* NiSi(010) (clean surface, Pnma indexing, b = shortest axis), surface Ni atom (bonded to 4 Si, and to C and Pt of the adsorbate; 0.3 Å above the adsorbate-free surface's top heavy atom) beside reacted Pt(MeCp)Me3 (split into C2H6Pt (on Ni and Si), C6H7 (on Ni and Si) and CH3 (on Si)), θ = 0.89 nm⁻²: PBEsol ΔSCF on r2SCAN+rVV10 geometries (remark: its lab check passed, but had no case like this; the thin slab distorts; the surface is metastable, as it has a lower form; other products may be lower) binding energy offset of the nickel 2p3/2 photoemission peak from the substrate's own peak -0.81 eV